DFT results

* GeSbTe3 [R3m], -2.4% uniaxial strain along [1-100], other dimensions held: optB88-vdW density of states within about 0.2 eV of the Fermi energy 0.539 states/eV per atom, ΔE vs. the undeformed cell 3.450 meV per atom, tension-positive uniaxial stress -1.539 GPa
* As2Au2MgZn [P-4m2]: GAM (remark: doubtful: it relaxed to a cell whose proportions differ from the given one's by over 8%) density of states within about 0.2 eV of the Fermi energy 0.224 states/eV per atom